RPBE at r²SCAN's lattice run on low quartz (SiO2), S_O-N_O complex, C1-symmetric defect with net charge +1 finished: bond length N-S (at the defect) = 1.748 Å